Simulation summary

- monoclinic HfO2(001) on amorphous SiO2, Hf atom (bonded to 6 O at 2.04 to 2.37 Å; 2.1 Å from the defect's centre; 1.5 Å into the monoclinic HfO2 from the interface) at an O vacancy (charge -2; 3.4 Å into the monoclinic HfO2 from the interface) in a stack: r2SCAN ΔSCF on HSE06 geometries (remark: atoms' shifts narrowly missed their lab check; one small model of the interface; the frozen core made Hf's shifts 21% too large in test molecules) Hf 4f core-level shift relative to the mean binding energy inside the defect-free monoclinic HfO2 -2.08 eV